First-principles data

| crystal | symmetry | theory | G [GPa] | tensile modulus [GPa] |
|---|---|---|---|---|
| ScCoGa5 | P4/mmm | r²SCAN | 60 | 151 |
| BaHfAs2 | R-3m | r²SCAN | 43 | 108 |
| Y7Ir16AsO48 | Cm | r²SCAN | 59 | 157 |
| BaFe7Sc15InS32 | Cm | r²SCAN | 31 | 82 |
| Cs2RbCuWTeS4 | P2_1/m | GGA-PBEsol | 5 | 12 |
| CsTeO3F | P2_1/c | r2SCAN+rVV10 | 9 | 25 |
| CuZn2GaTe4 | Pc | r²SCAN | 26 | 67 |
| InGa3Se5 | C2 | r2SCAN+rVV10 | 17 | 42 |